With HSE06 on r²SCAN geometries, we obtain for an In atom (bonded to 5 O; 3.48 Å from the defect) at interstitial H (charge -1; as a hydroxyl; nearest metals Ga at 2.5 Å, In at 2.7 Å, Zn at 3.0 Å, In at 3.4 Å and In at 3.5 Å) in a-InGaZnO4 model prepared by cooling at 270 K/ps (remark: such values missed their lab check, which had only other elements; a learned potential made the glass; it may ionize in a larger cell; metals trap two of the electrons, and in HSE06 such forms are almost never as stable as charge +1) a ¹¹⁵In nuclear quadrupole coupling constant (C_Q) of 316 MHz.